gas-phase ligand-exchange reaction Sn(CH₃)₄ + SiH₃N(CH₃)₂ → Sn(N(CH₃)₂)(CH₃)₃ + SiH₃CH₃ by ωB97X-D3(BJ) -> length of the first reactant's tin–carbon bond undergoing reaction 2.14 angstrom, Mayer bond order of the reacting Sn-C bond in the first reactant 1.02, q_Hirshfeld(Sn) in the first reactant 0.52 e, length of the reacting Si–N bond in the second reactant 1.72 angstrom, MBO(Si–N) for the reacting bond in the second reactant 1.11, Hirshfeld atomic charge q(Si) in the second reactant 0.34 e
protonolysis intermediate (RhClF₅ + HCl → RhCl₂F₄ + HF, gas phase), quartet, whose only reacting bonds are the old Rh-F and the new H-F, off the path by PW6B95-D3(BJ)//ωB97X-D3(BJ) (remark: not checked against measurements) -> 298 K enthalpy referenced to the isolated reactants -101.1 kJ mol⁻¹
quartz (silicon(IV) oxide) (P3₂21), defect pair of Al incorporated on the Si sublattice and Li in an interstitial position (Al_Si–Liᵢ), charge -1, spin 1/2, about C1 symmetry, nucleus: O with 2 Si at 1.60 to 1.63 Å, 3.34 Å from the atom with the most spin by hybrid DFT (HSE06) (remark: this charge is never the stable one) -> integrated p spin density inside the atomic PAW sphere 0.019 electrons
monoclinic HfO2 (P21/c), Ca on Hf's site next to Nb on Hf's site, charge -2, spin 1/2, about C1 symmetry, nucleus: Hf with 7 O at 2.04 to 2.24 Å, 3.59 Å from the atom with the most spin by PBEsol on HSE06 geometries -> atomic spin population (Voronoi partitioning) 0.003 electrons
hydroxyl-terminated β-Ga₂O₃(010), 5.8 terminal OH and 5.8 bridging OH per nm², reaction O-H* + Sn(OMe)4 → O-Sn(OMe)3* + MeOH (first ligand exchange), A = 1.37 nm² per surface cell by transition-state theory on RPBE//r2SCAN+rVV10 (remark: r2SCAN+rVV10 missed its lab check on barriers; a higher saddle may lie on the way; other bonds change too; the products lie above the transition state) -> log10(k/s⁻¹) from the adsorbed state at 100 °C 9.6, log10(k/s⁻¹) from the adsorbed state at 200 °C 10.4, log10(k/s⁻¹) from the adsorbed state at 300 °C 10.9, log10(k/s⁻¹) from the adsorbed state at 400 °C 11.3
OsAl (Pm3̄m), vanadium diffusion by exchange with a vacancy, from substitutional V on the Os sublattice plus an Os vacancy, the most stable pair having V on an Al site by RPBE on r2SCAN geometries (remark: not checked against measurements; an upper bound; activation energies built on it missed their lab check) -> Em (3D) 2.79 eV, energy of the highest solute–vacancy exchange transition state above the lowest-energy solute–vacancy pair 1.78 eV
amorphous oxide of In and Zn in the atomic ratio 2:1, O atom (bonded to 3 In and 1 Zn; 3.88 Å from the defect) at interstitial H (charge -1; as H on metal; nearest metals Zn at 1.6 Å, Zn at 1.7 Å, In at 2.9 Å, In at 3.3 Å and Zn at 3.6 Å) by DFT (r2SCAN) (remark: not checked against measurements; a learned potential made the glass; usually not the lowest form at this charge; includes a lasting rearrangement of the glass; without the cell's charged background, about 0.2 eV higher per unit of positive charge; with the core hole its sign may differ) -> O 1s BE shift (initial state only) vs. mean O BE of the defect-free film 0.21 eV, initial-state ΔBE(O 1s) vs. the same atom without the defect 0.07 eV
bare m-ZrO₂(1̄11) surface, surface Zr atom (bonded to 6 O, and to Cl of the adsorbate; 1.4 Å below the adsorbate-free surface's top heavy atom) beside intact adsorbed Cl2, 0.75 nm⁻² coverage by PBEsol ΔSCF on r2SCAN+rVV10 geometries (remark: its lab check passed, but had no case like this; its calibration, in a metal, may not carry over; at best metastable, as a reacted form is lower; less sure for a transition metal in a compound) -> binding energy Eb of the zirconium 3d5/2 level with respect to the vacuum level of the surface without adsorbates (calibrated to one measured line) 186.42 eV
the reaction HI* → H* + I* on Rh(111) precovered with 1.3 hfac per nm², 1.57 nm² cell, hfac: hexafluoroacetylacetonate by optB88-vdW//rev-vdW-DF2 (remark: the same calculation in rev-vdW-DF2 missed its lab check on clean surfaces' barriers; the saddle is mainly another motion than the bond's breaking) -> forward barrier Ea,fwd, referenced to the adsorbed reactant 0.10 eV, reverse activation barrier from the separately adsorbed products 1.85 eV
clean W(110), Cl atom (in Cl3Ti; bonded to Ti) of the adsorbed product of the step TiCl4 → TiCl3* + Cl*, 0.88 nm⁻² coverage by r2SCAN on r2SCAN+rVV10 geometries (remark: the product may have lower forms) -> initial-state Bader charge of Cl (no core hole) -0.60 e, net Bader charge of the core-ionized chlorine atom, core-hole charge included 0.02 e, adsorbate Bader electron gain in the core-hole state (overstates charge transfer) 0.69
elementary step MoBr₄(ads) + H(ads) → MoBr₃(ads) + HBr(ads) on tetragonal MoSi₂(112) (Si termination) precovered with 7.3 H nm⁻², in-plane cell area 1.24 nm² by optB88-vdW//rev-vdW-DF2 (remark: the same calculation in rev-vdW-DF2 missed its lab check on clean surfaces' barriers; the layer rearranges into a higher form than its reference, and a lower one may exist; only an estimate, as no saddle converged; the clean surface's value is doubtful) -> transition-state energy relative to that on the clean surface, both referenced to the gas phase 1.78 eV
α-Al2O3 (R-3c), Hf on Al's site next to La on Al's site, charge 0, spin 1/2, about C3 symmetry, nucleus: O with 3 Al at 1.80 to 1.94 Å and 1 La at 2.16 Å, 4.05 Å from the atom with the most spin, mean of 3 alike by hybrid DFT (HSE06) -> smallest-magnitude principal value of the ¹⁷O hyperfine tensor -2.15 MHz, ¹⁷O A-tensor eigenvalue of intermediate magnitude -2.18 MHz, principal component of A(¹⁷O) with the largest absolute value -4.40 MHz, core spin-polarisation contribution to A_iso(¹⁷O) 0.25 MHz